First-principles data

| Crystal | Space group | System | Functional | Result |
|---|---|---|---|---|
| rutile SnO2 | P42/mnm | Ta on Sn's site next to a vacancy of Sn, charge -2, spin 1/2, about C1 symmetry | PBEsol on HSE06 geometries | net spin magnetization summed over all O sites 1.02 electrons; net spin magnetization summed over all Sn sites -0.02 electrons; net spin magnetization summed over all Ta sites 0.00 electrons |
| m-ZrO2 | - | point defect Os_Zr, net charge 0, spin quantum number 1, approx. C1 local symmetry | DD-PBE0 on HSE06 geometries | net spin magnetization summed over all O sites 0.45 electrons; net spin magnetization summed over all Os sites 1.51 electrons; net spin magnetization summed over all Zr sites 0.04 electrons |